Calculations on the (1 1 0) facet of A15 HgTi₃ in Pm3̄n, cubic with r²SCAN yield a surface formation energy of 2.03 J/m².
Calculations on the (10-10) surface of Sc6FeAs2 in P-62m with r²SCAN yield a vacuum work function of 3.22 eV.
Calculations on Sr2YOsO6 in P21/c with r²SCAN yield a formation enthalpy of -2.75 eV atom⁻¹.
Calculations on BiSbTe in P3m1 with HSEsol yield a net magnetic moment μ of 0.00 μ_B/atom.